Calculated properties

Compound  Symmetry  Case  Theory  Remark  Formation energy E$_f$ [eV]
Cl$_5$CuLi$_4$  R3m, No. 160  neutral Li vacancy defect ($\mathrm{Vac_{Li}}$) (site 1 of 4), 40-atom cell, from the pure elements  PBEsol  -  3.55
CdAl2Te4  P-42m  neutral Al-on-Cd antisite, 28-atom cell, from the pure elements  HSE06  doubtful: it includes the strain energy of another functional's geometry  1.44
Al$_2$AsGaP$_2$  Cm, No. 8  neutral P vacancy defect ($\mathrm{Vac_{P}}$) (next to 3 Al and 1 Ga), 36-atom cell, from the pure elements  PBEsol  -  3.93
Pt$_3$SSe$_3$Te$_2$  Cm, No. 8  neutral Se antisite on the Te site ($\mathrm{Se_{Te}}$) (site 1 of 2), 27-atom cell, from the pure elements  rVV10  -  0.04
Cu$_8$HfIn$_3$  P3m1, No. 156  neutral In vacancy defect ($\mathrm{Vac_{In}}$) (next to 12 Cu and 4 In), 36-atom cell, from the pure elements  r2SCAN+SOC  doubtful: it includes the strain energy of another functional's geometry  0.36
CoTa$_2$Ti$_2$  I4/mmm, No. 139  neutral Ta antisite on the Co site ($\mathrm{Ta_{Co}}$), 25-atom cell, from the pure elements  HSE06  doubtful: it includes the strain energy of another functional's geometry  1.98
HfMg$_2$O$_4$  Fd$\bar{3}$m, No. 227  neutral Hf vacancy defect ($\mathrm{Vac_{Hf}}$), 28-atom cell, from the pure elements  PBEsol  -  14.38
InN$_8$ScY$_6$  P2/m, No. 10  neutral In antisite on the Y site ($\mathrm{In_{Y}}$) (site 3 of 4), 32-atom cell, from the pure elements  r2SCAN+SOC  doubtful: it includes the strain energy of another functional's geometry  4.22
Sc3MnAl3Si2  P31m  neutral Si-on-Al antisite, 27-atom cell, from the pure elements  PET-OMat-S (machine-learned potential)  not the ground state  -0.09
ScZr$_7$  Immm, No. 71  neutral Zr vacancy defect ($\mathrm{Vac_{Zr}}$) (next to 2 Sc and 9 Zr), 24-atom cell, Zr-rich  SevenNet-0 (machine-learned potential)  -  0.88
As$_2$CaGa$_2$O$_7$  R32, No. 155  neutral As vacancy defect ($\mathrm{Vac_{As}}$), 36-atom cell, from the pure elements  r2SCAN  -  7.92
LiLuNiSn  F-43m  neutral O interstitial, 32-atom cell, from the pure elements  r2SCAN  -  -2.23
Al$_4$Pt$_2$TiW  Pmm2, No. 25  neutral Al vacancy defect ($\mathrm{Vac_{Al}}$) (site 2 of 4), 32-atom cell, from the pure elements  r2SCAN  -  2.44
Ga$_2$In$_2$S$_3$Se$_3$  C2, No. 5  neutral Se vacancy defect ($\mathrm{Vac_{Se}}$) (site 1 of 2), 30-atom cell, from the pure elements  r2SCAN+D4  doubtful: it includes the strain energy of another functional's geometry  2.70
AlNaSe$_2$  I$\bar{4}$2d, No. 122  neutral Al antisite on the Na site ($\mathrm{Al_{Na}}$), 32-atom cell, from the pure elements  PBEsol  -  2.86
CuMgSb  Cmc2$_1$, No. 36  neutral Mg antisite on the Sb site ($\mathrm{Mg_{Sb}}$), 24-atom cell, from the pure elements  SevenNet-l3i5 (machine-learned potential)  -  0.73
CmPt$_2$  Fd$\bar{3}$m, No. 227  neutral Cm dopant on a Pt site ($\mathrm{Cm_{Pt}}$), 24-atom cell, Cm-rich  r2SCAN  -  0.45
BrF$_2$GeTl  P$\bar{1}$, No. 2  neutral Tl vacancy defect ($\mathrm{Vac_{Tl}}$), 30-atom cell, from the pure elements  HSE06  doubtful: it includes the strain energy of another functional's geometry  2.24
AgCu$_3$  P4/mmm, No. 123  neutral Cu vacancy defect ($\mathrm{Vac_{Cu}}$) (next to 4 Ag and 8 Cu), 32-atom cell, Cu-rich  LDA  doubtful: it includes the strain energy of another functional's geometry  1.41
AsGa$_3$P$_2$  C2/m, No. 12  neutral Ga vacancy defect ($\mathrm{Vac_{Ga}}$) (next to 1 Ga and 3 P), 36-atom cell, from the pure elements  MS0  doubtful: it includes the strain energy of another functional's geometry  3.18
In3Ga3P4As2  Pmm2  neutral In vacancy (next to 4 P), 24-atom cell, from the pure elements  r2SCAN+D3(BJ)  -  4.66
Cu$_6$Ga$_5$Hf$_3$  C2/m, No. 12  neutral Hf vacancy defect ($\mathrm{Vac_{Hf}}$) (17-fold site), 28-atom cell, from the pure elements  r2SCAN  -  3.03
Ti3W5  C2/m  neutral W vacancy (next to 2 Ti and 12 W), 24-atom cell, Ti-rich  PBEsol  -  4.34
Mo$_5$Ta$_3$  Im$\bar{3}$m, No. 229  neutral Mo vacancy defect ($\mathrm{Vac_{Mo}}$) (next to 8 Mo), 32-atom cell, Mo-rich  r2SCAN  -  4.71
Ru$_4$Sn$_4$Sr$_3$  I$\bar{4}$2m, No. 121  neutral Sr interstitial ($\mathrm{Sr_{i}}$), 33-atom cell, from the pure elements  PET-MAD-S 1.6 (machine-learned potential)  -  2.13
HfOZr$_2$  Pnna, No. 52  neutral Zr interstitial ($\mathrm{Zr_{i}}$), 32-atom cell, from the pure elements  r2SCAN+D3(BJ)  -  4.33
Ca2RhN2  I4/mmm  neutral H interstitial, 25-atom cell, from the pure elements  HSE06  doubtful: it includes the strain energy of another functional's geometry  -0.10
C$_2$In$_3$La$_9$  P$\bar{3}$m1, No. 164  neutral La vacancy defect ($\mathrm{Vac_{La}}$) (14-fold site), 28-atom cell, from the pure elements  PET-OMAD-S (machine-learned potential)  -  1.64
Hf2TaSe3Te3  P3m1  neutral Te interstitial, 36-atom cell, from the pure elements  HSE06+D3(BJ)  doubtful: it includes the strain energy of another functional's geometry  0.71
Bi2Sb4Se3Te6  P3m1  neutral Sb vacancy (site 2 of 4), 45-atom cell, from the pure elements  r2SCAN+D3(BJ)  -  1.82
CN$_2$Nb$_2$Ta  P3m1, No. 156  neutral C vacancy defect ($\mathrm{Vac_{C}}$) (site 1 of 2), 48-atom cell, from the pure elements  r2SCAN  -  1.81
Sc2PtPd  Fm-3m  neutral Pd-on-Sc antisite, 32-atom cell, from the pure elements  HSE06  doubtful: it includes the strain energy of another functional's geometry  0.55